When neutral antisite Mo on the Ga sublattice in hexagonal CGaMnMo (P63mc, #186) (relative to the pure elements, supercell of 32 atoms) is calculated with PET-OMat-S (machine-learned potential), the formation energy is 1.3 eV.